DFT results

compound  system  functional  remark  core-level Hf 4f7/2 binding-energy shift (relative to the substrate's own line) [eV]
aminated monoclinic HfO2(001) (bridging NH2: 3.8 nm⁻², bridging OH: 3.8 nm⁻²)  surface Hf atom (bonded to 5 O and N, and to O of the adsorbate; 1.2 Å below the adsorbate-free surface's top heavy atom) beside reacted CoCp(CO)2 (turned into C7H7CoNO2 (with NH2 from the slab, on Hf)), adsorbed at a surface density of 0.95 × 10¹⁴ per cm²  HSE06 ΔSCF on r2SCAN+rVV10 geometries  its lab check passed, but had no case like this; the surface is metastable, as it has a lower form; other products may be lower; less sure, as electrons probably drifted into a level that the hole pulls down; less sure for a transition metal in a compound  -0.11